First-principles data

DD-PBE0 on HSE06 geometries predicts that a defect pair of Si-site Mg and C-site O in 4H-SiC [P6_3mc, #186] (4H polytype, charge -1, spin 1/2, on the hexagonal site of C and the quasi-cubic site of Si, about Cs symmetry, nucleus: Si with 3 C at 1.84 Å, with the most spin) (remark: the isotropic part lacks core polarization) has a ²⁹Si Fermi contact term of -94.9 MHz and a b(²⁹Si) (A∥ = a + 2b) of -50.5 MHz.